- wolframite indium tantalate: r²SCAN average of the 8 shortest interatomic distances from the In site 2.443 Å
- PbTiO3 [Pm-3m], on the lattice of PbZrO3: PBE Hill shear modulus 51.25 GPa, VRH Young's modulus 126.7 GPa, c11 119.2 GPa, c12 60.53 GPa, c44 74.40 GPa; vs experimental value: unstrained PbTiO3 (P4mm): Young's modulus = 81 GPa (298 K); unstrained PbTiO3 (cubic paraelectric, Pm-3m): C11 = 234 GPa (783 K), C44 = 62 GPa (783 K)
- rock-salt CdS [Fm-3m]: r²SCAN Poisson's ratio (Voigt–Reuss–Hill average) 0.304, polycrystalline longitudinal elastic wave velocity v_l 4.739 km s⁻¹, speed of sound (shear waves, polycrystal) 2.513 km s⁻¹, Debye temperature from elastic constants 306.0 K; vs experimental value: CdS (P63mc): longitudinal speed of sound = 4.5 km/s (300 K), transverse speed of sound = 1.79 km/s, Debye temperature = 219 K; CdS (hexagonal, P63mc): Poisson's ratio = 0.38 (polycrystal, 293 K)
- In2Sc2YN5 [Immm], -0.8% (001) biaxial strain: PBE volume per atom 12.7 Å³ per atom
- Ga2PAs [P3m1]: PBE+D3(BJ) electron effective mass 0.07 m_0
- WVCP [R3m]: RPBE DOS near E_F (about ±0.2 eV) 0.525 states/eV per atom, ⟨v_F⟩ 3.415 10⁵ m/s
- Ga5PAs2Sb2 [R3m]: PBE (remark: doubtful) DOS near E_F (about ±0.2 eV) 0.033 states/eV per atom
- Ni2FeGe [P4/mmm], -1% (001) biaxial strain: PBE (remark: not the ground state) DOS near E_F (about ±0.2 eV) 0.724 states/eV per atom, ⟨v_F⟩ 2.190 10⁵ m/s, spin polarisation of the electronic states near the Fermi level -52.82 %, largest local spin magnetic moment μ_spin 2.153 μB, strain energy per atom 2.120 meV atom⁻¹, avg. in-plane stress (+ = tension) -2.818 GPa
- CdZnSn [P-6m2], at 8 GPa: PBE DOS near E_F (about ±0.2 eV) 0.409 states/eV per atom
- CdBr2 (cadmium bromide), nanosheet: PBE+D3(BJ) electron affinity (EA) 3.94 eV
- V2NaS4 [P2/m], at the lattice parameters of NaCr2S4: HSE06 largest local spin magnetic moment μ_spin 1.510 μB
- AgK5Se3 [P-62m]: PBEsol length of lattice vector a 8.809 Å, c lattice constant 4.779 Å, density 2.794 g/cm³, average nearest-neighbor distance 2.956 Å, minimum distance from Ag to its nearest neighbors 2.586 Å, maximum distance from Ag to its first-shell neighbors 2.586 Å
- SnSiO4 [Pmn21], -0.75% biaxial strain in the (100) plane: LDA volume per atom 9.8 Å³ per atom
- MnRh [Pm-3m], -2% biaxial strain in the (001) plane: PBE magnetic moment per atom 2.01 μB per atom
- NbP (niobium phosphide) [I4_1md], -0.8% (001) biaxial strain: PBEsol lowest Γ-point phonon frequency excluding acoustic modes (imaginary reported as negative) 187.2 cm⁻¹
- elpasolite Cs2LiLaCl6 [Fm-3m], at 4 GPa: HSE06@PBE computed smallest valence-to-conduction band gap at the same k-point 6.462 eV
- Ga2InSb3 [P3m1], under an applied pressure of 1.5 GPa: PBEsol+D3(BJ) computed band-gap energy 0.00 eV
- CrVO3F [Cmcm]: PBE+U volume per atom 10.8 Å³ per atom
- Ge2Ga2Te5 [P-3m1], +2.4% (0001) biaxial strain: rVV10 (remark: doubtful: the k-mesh, or the interpolation on it, may be too coarse) DOS near E_F (about ±0.2 eV) 0.471 states/eV per atom
- TiWNi2Si4 [P2/m]: PBEsol computed band-gap energy 0.00 eV
- VNaSeS [P-6m2]: PBE (remark: doubtful: it includes the strain energy of another functional's geometry) formation energy -0.92 eV/atom
- AuSbPBr [P3m1], under an applied pressure of 0.5 GPa: PBE+D3(BJ) length of lattice vector a 3.621 Å, c lattice constant 17.64 Å, density 7.122 g/cm³, average nearest-neighbor distance 2.493 Å, maximum distance from Au to its first-shell neighbors 2.614 Å, ΔV/V -1.202 %
- AlGaP2 [P-4m2], uniaxial strain ε = +1.6% along [100]: PBE volume per atom 21.0 Å³ per atom
- LaTa3O9 [C2/m], +2% uniaxial strain along [010], other dimensions held: r²SCAN (remark: doubtful) electron effective mass 0.50 m_0
- TaAl [Cmmm]: r²SCAN density 10.43 g/cm³, average nearest-neighbor distance 2.818 Å, c lattice constant 4.187 Å, average of the 14 shortest interatomic distances from the Ta site 3.000 Å
- AlTl3 [P-6m2], under an applied pressure of 2 GPa: PBE ΔV/V -5.653 %
- NbTaHfC3 [P-3m1], 33% unlike-species pairs, P-3m1 ordering: r²SCAN (remark: doubtful: it includes the strain energy of another functional's geometry) energy relative to the ordered P3m1 structure 3.817 meV atom⁻¹
- BaSrTi2O6 (BST50) [Cm], +4.5% (001) biaxial strain: r²SCAN strain energy per atom 21.04 meV atom⁻¹, avg. in-plane stress (+ = tension) 5.482 GPa
- Sn2AgIrHf2 [R3m]: LDA length of lattice vector a 4.454 Å, c lattice constant 21.74 Å, density 11.93 g/cm³, average nearest-neighbor distance 2.675 Å, minimum distance from Sn to its nearest neighbors 2.693 Å, maximum distance from Sn to its first-shell neighbors 3.132 Å
- CdSbSnBr [Pmmn]: PBEsol DOS near E_F (about ±0.2 eV) 0.266 states/eV per atom
- GeSi2O6 [C222], under an applied pressure of 6 GPa: rigid-ion Morse (force field) volume per atom 14.3 Å³ per atom
- YTaO4 [Cmmm]: LDA hole eff. mass (directional harmonic avg.) 2.287 m_0